{"compound": "gas-phase reaction SiF3(OEt) → SiHF3 + MeCHO", "method": "transition-state theory on CCSD(T)//PBE0-D3(BJ)", "remark": "not checked against measurements", "log10 k∞ (s⁻¹) at 200 °C": -22.4, "log10 k∞ (s⁻¹) at 300 °C": -16.1, "log10 k∞ (s⁻¹) at 400 °C": -11.7}
{"compound": "gas-phase reaction SbH2(OSiMe3) → SbH + SiMe3(OH)", "method": "transition-state theory on PBE0-D3(BJ)", "remark": "not checked against measurements; the products need a change of spin", "log10 k∞ (s⁻¹) at 200 °C": -8.7, "log10 k∞ (s⁻¹) at 300 °C": -4.9, "log10 k∞ (s⁻¹) at 400 °C": -2.1}
{"compound": "gas-phase reaction BiH2(NEt2) → BiH2(NHEt) + C2H4", "method": "transition-state theory on ωB97M-V//PBE0-D3(BJ)", "remark": "not checked against measurements", "log10 k∞ (s⁻¹) at 200 °C": -14.5, "log10 k∞ (s⁻¹) at 300 °C": -9.6, "log10 k∞ (s⁻¹) at 400 °C": -6.2}
{"compound": "gas-phase reaction PH2(OiPr) → PH + iPrOH", "method": "transition-state theory on ωB97M-V//PBE0-D3(BJ)", "remark": "not checked against measurements; the products need a change of spin", "log10 k∞ (s⁻¹) at 200 °C": -15.7, "log10 k∞ (s⁻¹) at 300 °C": -10.6, "log10 k∞ (s⁻¹) at 400 °C": -7.0}
{"compound": "gas-phase reaction Ge(NEt2)4 → Ge(NHEt)(NEt2)3 + C2H4", "method": "transition-state theory on PBE0-D3(BJ)", "remark": "not checked against measurements", "log10 k∞ (s⁻¹) at 200 °C": -16.3, "log10 k∞ (s⁻¹) at 300 °C": -11.1, "log10 k∞ (s⁻¹) at 400 °C": -7.5}
{"compound": "the gas-phase reaction BMe2(iPr) → BHMe2 + propene", "method": "transition-state theory on CCSD(T)//PBE0-D3(BJ)", "remark": "not checked against measurements", "log10 k∞ (s⁻¹) at 200 °C": -3.3, "log10 k∞ (s⁻¹) at 300 °C": -0.6, "log10 k∞ (s⁻¹) at 400 °C": 1.4}
{"compound": "gas-phase reaction InMe2(StBu) → InMe2(SH) + Me2C=CH2", "method": "transition-state theory on ωB97M(2)//PBE0-D3(BJ)", "remark": "not checked against measurements", "log10 k∞ (s⁻¹) at 200 °C": -13.1, "log10 k∞ (s⁻¹) at 300 °C": -8.2, "log10 k∞ (s⁻¹) at 400 °C": -4.8}
{"compound": "the gas-phase reaction TiCl3(NEt2) → TiCl3(NHEt) + C2H4", "method": "transition-state theory on ωB97M-V//PBE0-D3(BJ)", "remark": "not checked against measurements", "log10 k∞ (s⁻¹) at 200 °C": -19.1, "log10 k∞ (s⁻¹) at 300 °C": -13.3, "log10 k∞ (s⁻¹) at 400 °C": -9.2}
{"compound": "the gas-phase reaction HfCl3(OtBu) → HfCl3(OH) + Me2C=CH2", "method": "transition-state theory on ωB97M(2)//PBE0-D3(BJ)", "remark": "not checked against measurements", "log10 k∞ (s⁻¹) at 200 °C": -9.0, "log10 k∞ (s⁻¹) at 300 °C": -4.9, "log10 k∞ (s⁻¹) at 400 °C": -2.1}
{"compound": "gas-phase reaction HfCp(NMe2)3 → HfCpH(NMe2)2 + MeN=CH2", "method": "transition-state theory on CCSD(T)//PBE0-D3(BJ)", "remark": "not checked against measurements", "log10 k∞ (s⁻¹) at 200 °C": -8.9, "log10 k∞ (s⁻¹) at 300 °C": -5.1, "log10 k∞ (s⁻¹) at 400 °C": -2.4}
{"compound": "the gas-phase reaction InH2(NEt2) → InH3 + EtN=CHMe", "method": "transition-state theory on CCSD(T)//PBE0-D3(BJ)", "remark": "not checked against measurements", "log10 k∞ (s⁻¹) at 200 °C": -1.2, "log10 k∞ (s⁻¹) at 300 °C": 1.3, "log10 k∞ (s⁻¹) at 400 °C": 3.0}
{"compound": "gas-phase reaction TaH(OMe)4 → Ta(OMe)3 + MeOH", "method": "transition-state theory on ωB97M-V//PBE0-D3(BJ)", "remark": "not checked against measurements; the saddle lies below the separated products", "log10 k∞ (s⁻¹) at 200 °C": -12.3, "log10 k∞ (s⁻¹) at 300 °C": -7.8, "log10 k∞ (s⁻¹) at 400 °C": -4.6}
{"compound": "the gas-phase reaction ZrCl3(NHMe) → ZrHCl3 + HN=CH2", "method": "transition-state theory on ωB97M(2)//PBE0-D3(BJ)", "remark": "not checked against measurements; the saddle lies below the separated products", "log10 k∞ (s⁻¹) at 200 °C": -8.7, "log10 k∞ (s⁻¹) at 300 °C": -4.3, "log10 k∞ (s⁻¹) at 400 °C": -1.7}
{"compound": "gas-phase reaction InMe2(OMe) → InHMe2 + HCHO", "method": "transition-state theory on ωB97M(2)//PBE0-D3(BJ)", "remark": "not checked against measurements; the saddle lies below the separated products", "log10 k∞ (s⁻¹) at 200 °C": -1.5, "log10 k∞ (s⁻¹) at 300 °C": 1.1, "log10 k∞ (s⁻¹) at 400 °C": 2.9}
{"compound": "gas-phase reaction Ta(NtBu)H(NEtMe)2 → Ta(NtBu)(NEtMe) + HNEtMe", "method": "transition-state theory on ωB97M(2)//PBE0-D3(BJ)", "remark": "not checked against measurements; the saddle lies below the separated products", "log10 k∞ (s⁻¹) at 200 °C": -17.8, "log10 k∞ (s⁻¹) at 300 °C": -11.3, "log10 k∞ (s⁻¹) at 400 °C": -6.7}
{"compound": "gas-phase reaction TiH(OEt)3 → Ti(OEt)2 + EtOH", "method": "transition-state theory on ωB97M(2)//PBE0-D3(BJ)", "remark": "not checked against measurements; the saddle lies below the separated products; the program warned about an electronic state; the products need a change of spin", "log10 k∞ (s⁻¹) at 200 °C": -13.0, "log10 k∞ (s⁻¹) at 300 °C": -8.4, "log10 k∞ (s⁻¹) at 400 °C": -5.1}